Calculated properties

* diamond cubic Si (Fd3̄m), point defect Pd_Si, charge -1, spin 1/2, about C1 symmetry, nucleus: Si with 3 Si at 2.34 to 2.37 Å and 1 Pd at 2.35 Å, 2.35 Å from the atom with the most spin: PBEsol on HSE06 geometries (remark: not the lowest state that a search found; the ground state is unsure; rough, as it's sensitive to the k-mesh; the isotropic part lacks core polarization) ²⁹Si isotropic hf coupling (Axx + Ayy + Azz)/3 -65.1 MHz, anisotropic ²⁹Si hyperfine constant b (A∥ = a + 2b) -13.4 MHz